Calculated properties

We ran LAK ΔSCF on r2SCAN geometries on a Ga atom (with a share of the trapped electrons; neighbours O at 1.88, 1.89 and 1.98 Å; nearest metal Ga at 2.54 Å; 4.27 Å from the defect) at an O vacancy holding one H (charge -1; as H on metal; the missing O was bonded to 2 In and 2 Ga; nearest metals Ga at 1.7 Å, Ga at 1.9 Å, In at 2.9 Å, In at 3.4 Å and In at 3.4 Å) in amorphous mixed oxide of indium, gallium and zinc in the atomic proportions 3:2:1 (remark: not checked against measurements; a learned potential made the glass; it may ionize in a larger cell; metals trap two of the electrons, and in HSE06 such forms are almost never as stable as charge +1; includes a lasting rearrangement of the glass; without the cell's charged background, about 0.2 eV higher per unit of positive charge) and found that its core-electron binding energy shift ΔCEBE of Ga 2p from the Ga mean in the defect-free film is -0.61 eV.

We ran HSE06 ΔSCF on r2SCAN geometries on a Ga atom (with a share of the trapped electrons; neighbours O at 1.87, 1.90 and 1.90 Å; nearest metal Zn at 2.42 Å; 1.63 Å from the defect) at an O vacancy with one H 3.4 Å away (charge -1; as H on metal; the missing O was bonded to 1 Ga and 3 Zn; the metals nearest to the vacant site are Zn at 1.5 Å, Ga at 1.6 Å, Zn at 2.8 Å, Zn at 3.3 Å and Zn at 3.4 Å) in amorphous In-Ga-Zn oxide (In:Ga:Zn = 1:1:2) (remark: not checked against measurements; a learned potential made the glass; metals trap two of the electrons, and in HSE06 such forms are almost never as stable as charge +1; without the cell's charged background, about 0.2 eV higher per unit of positive charge) and found that its core-electron binding energy shift ΔCEBE of Ga 2p from the Ga mean in the defect-free film is -0.80 eV.